DFT results

formula	space group	case	functional	energy of the first inflection in the nitrogen K-edge XANES in the full core-hole (FCH) approximation [eV]	energy of the first absorption maximum at the nitrogen K edge in the full-core-hole (FCH) approximation [eV]	cross-section σ at the first nitrogen K-edge NEXAFS peak with a full 1s hole [Mb]	position of the nitrogen K-edge absorption maximum in the full core-hole (FCH) approximation [eV]
Sr2NiPdB2N2	P-4m2	element: N, hole: whole	r²SCAN, with a whole hole	396.3	397.1	0.869	400.2